ordered In$_{0.5}$Ga$_{0.5}$Se$_{0.5}$Te$_{0.5}$ (P3m1, trigonal) | PET-MAD-S 1.6+D3(BJ) (machine-learned potential) | energy of formation: -0.55 eV per atom